Calculated properties

According to r2SCAN, RuRh₂ (I4/mmm, No. 139) has a resistivity at 300 K of 7 μΩ cm.

According to PBEsol, AlIrZn₂ (I4̄m2, No. 119) has a resistivity at 300 K of 28 μΩ cm.

In experiments on ZnAg (phase not stated), the resistivity is 6.2 μΩ cm (298 K). According to r2SCAN, ZnAg (R3̄m, No. 166) has a resistivity at 300 K of 6 μΩ cm.

At the r2SCAN level, RuPt2Ag (P4/mmm) shows a resistivity at 300 K of 16 μΩ cm.

At the r2SCAN level, MgHfCu₂ (P4/mmm, No. 123) shows a resistivity at 300 K of 21 μΩ cm.

At the r2SCAN level, ZrZn₆ (Fm3̄m, No. 225) shows a resistivity at 300 K of 89 μΩ cm.

According to r2SCAN, LaZn (Imma, No. 74) has a resistivity at 300 K of 60 μΩ cm.

According to PBEsol, ZrAuIn (P6₃mc, No. 186) has a resistivity at 300 K of 42 μΩ cm.